Task: estimate the ωB97X-D3(BJ) result for the gas-phase abstraction Pt(CH3)2(cod) + CH3 → Pt(CH2)(CH3)(cod) + CH4 (cod: 1,5-cyclooctadiene).
Answer: Hirshfeld atomic charge of platinum in product 1 0.35 e, C-H bond length in the second product (bond formed by the reaction) 1.10 Å, C–H Mayer bond order in the second product (new bond) 1.00 and charge on the carbon centre in the second product by Hirshfeld partitioning -0.17 e

Q: What does ωB97X-D3(BJ) give for the gas-phase abstraction reaction of H atoms with PtCl2(CO)2 to give PtCl(CO)2 and HCl?
A: The Hirshfeld atomic charge of platinum in product 1 is 0.23 e, the H-Cl bond length in the second product (bond formed by the reaction) is 1.28 Å and the H–Cl Mayer bond order in the second product (new bond) is 0.99.